{"formula": "gas-phase reaction e + Pt(CO)3(PH3) → PH3⁺ + Pt(CO)3 + 2e", "xc": "B2GP-PLYP-D3(BJ)//ωB97X-D3(BJ)", "remark": "not checked against measurements", "thermochemical threshold energy at 0 K [eV]": 10.51}
{"formula": "clean Cu(111)", "case": "RuO4 adsorbed on a full inhibitor layer of trichloro(propyl)silane (bound by Si(nPr)Cl3 → SiC3H7Cl2* + Cl*; 2.0 per nm²), 1.48 nm² cell", "xc": "transition-state theory on rev-vdW-DF2//r2SCAN+rVV10", "remark": "not checked against measurements; it binds more strongly between the inhibitors; with estimated vibrations", "Arrhenius activation energy of molecular desorption (250 °C) [eV]": 0.42, "log10 of the rate constant of molecular desorption in s⁻¹ (150 °C)": 10.4, "log10 of the rate constant of molecular desorption in s⁻¹ (250 °C)": 11.4, "log10 of the rate constant of molecular desorption in s⁻¹ (350 °C)": 12.0}
{"formula": "shorted MIM capacitor with a wurtzite GaN(0001) dielectric and Ni(111) electrodes", "case": "8 cation planes thick, fcc Ni strained to fit the film, abrupt single-domain model", "xc": "r2SCAN+rVV10", "remark": "the same calculation in HSE06 missed its lab check; in GaN, electron barriers came out too high and hole barriers too low", "electron barrier (interface that the polarization points away from) [eV]": 0.87, "electron barrier (interface that the polarization points toward) [eV]": 1.40, "hole barrier (interface that the polarization points away from) [eV]": 1.42, "hole barrier (interface that the polarization points toward) [eV]": 0.89}
{"formula": "low-density amorphous InGaZnO4 (5.24 g/cm³)", "case": "H atom (neighbours Zn at 1.54 Å (which has 3 O), In at 2.31 Å (6 O); nearest O at 2.47 and 2.55 Å) at an O vacancy holding one H (charge 0; as H on metal; the missing O was bonded to 2 In and 1 Zn; nearest metals In at 1.8 Å, In at 1.9 Å, Zn at 2.2 Å, Zn at 2.5 Å and In at 3.5 Å)", "xc": "HSE06 on r2SCAN geometries", "remark": "a learned potential made the glass; this form is never the stable one in HSE06", "net s spin on the atom (in its PAW sphere) [electrons]": 0.002}
{"formula": "SiGe (F-43m) with Sn on 6.25% of the Si sites (1.5×10²¹ cm⁻³)", "case": "ordered alloy, periodic array of neutral dopants, at the undoped r2SCAN lattice, no spin-orbit coupling", "xc": "TASK on r2SCAN geometries", "remark": "not checked against measurements", "band velocity relative to the undoped band's (corrected for the array's band folding, conduction band, at the level that one electron per dopant would reach)": 1.01, "spectral weight kept by the unfolded band (conduction band, at the level that one electron per dopant would reach) [%]": 97, "share of the band on Sn (conduction band, at the level that one electron per dopant would reach) [%]": 3.7, "share of the band on the replaced atom before doping (conduction band, at the level that one electron per dopant would reach) [%]": 3.0}
{"formula": "amorphous HfO2 with 6.7×10¹⁴ OH/cm²", "case": "reaction HfCl4 → HfCl3* + Cl*, 1.19 nm² cell", "xc": "ωB97M-V//r2SCAN+rVV10", "remark": "r2SCAN+rVV10 missed its lab check on barriers; one patch of a glass that a learned potential made", "activation barrier (from the adsorbed state) [eV]": 0.46, "transition-state energy (relative to the separated reactants) [eV]": -2.55}
{"formula": "clean TiN(100) surface", "case": "reaction [C2H5O]* + MoO2Cl2 → Cl* + [C2H5O]MoO2Cl at a full inhibitor layer of ethanol (bound by EtOH → C2H5O* + ½ H2; 6.7 per nm²), 1.78 nm² cell", "xc": "r2SCAN+rVV10", "reacting Mo-O distance at the transition state [Å]": 3.02, "reacting Cl-Ti distance at the transition state [Å]": 2.59, "reacting Mo-Cl distance at the transition state [Å]": 2.46}
{"formula": "polar orthorhombic ZrO2 (space group Pca2_1) with 3.12% of the cations replaced by Sc and 3.12% by Ta", "case": "stress-free, one quasi-random Zr30ScTaO64 cell, uniform polarization reversal with oxygen crossing the cation planes, through Pbcm", "xc": "r2SCAN+rVV10", "remark": "this method missed its lab check; real films switch at far lower fields", "intrinsic coercive field from the path's steepest slope (forward) [MV/cm]": 13.8, "intrinsic coercive field from the path's steepest slope (backward) [MV/cm]": 13.8}
{"formula": "perovskite BaZrO3 with 4 Ca for Ba in 8 formula units", "case": "one quasi-random cell, stress-free, space group Pm, pseudocubic axes a ≤ b ≤ c", "xc": "r2SCAN+rVV10", "remark": "not checked against measurements; the perovskite cell's tilts and polarity may come from its cation order; includes local shifts around the defects", "mean polar displacement of Zr along a [Å]": 0.032, "mean polar displacement of Zr along b [Å]": 0.018, "mean polar displacement of Zr along c [Å]": 0.000}
{"formula": "reaction Ru(CH2CHCHCH2)(PhEt)* + O* → Ru(CH2CHCHCH)(PhEt)* + OH* on Ru(10-11)", "case": "PhEt: ethylbenzene", "xc": "harmonic transition-state theory on rev-vdW-DF2", "remark": "this method missed its lab check on barriers", "log10 of the forward rate constant in s⁻¹ (200 °C, per site at unit coverages)": -1.9, "log10 of the forward rate constant in s⁻¹ (300 °C, per site at unit coverages)": 0.7, "log10 of the forward rate constant in s⁻¹ (400 °C, per site at unit coverages)": 2.6, "log10 of the backward rate constant in s⁻¹ (300 °C, per site at unit coverages)": 5.2}
{"formula": "amorphous Al2O3 with 7.2×10¹⁴ OH/cm²", "case": "reaction O-H* + MoO2Cl2 → O-MoO2Cl* + HCl at a full inhibitor layer of pivalic acid (bound by tBuCOOH + OH* → C5H9O2* + H2O; 3.6 per nm²), less one molecule per cell,, 1.11 nm² cell", "xc": "rev-vdW-DF2//r2SCAN+rVV10", "remark": "not checked against measurements; from a constrained structure, not a true saddle; one patch of a glass that a learned potential made; the slab has a lower form; the true top may be higher", "transition-state energy (relative to the separated reactants) [eV]": 0.06, "activation barrier (from the adsorbed state) [eV]": 0.93}
{"formula": "tetragonal P42/nmc phase of HfO2 with Al (3.12% of cation sites) and Gd (3.12% of cation sites), charge-balanced by vacancies on 1.56% of the O sublattice", "case": "stress-free, one quasi-random Hf30AlGdO63 cell", "xc": "PBEsol", "remark": "the same calculation in r2SCAN+rVV10 missed its lab check; the tetragonal cell is distorted, and is tetragonal only on average", "energy relative to the polar Pca21 phase [meV per formula unit]": 18.9}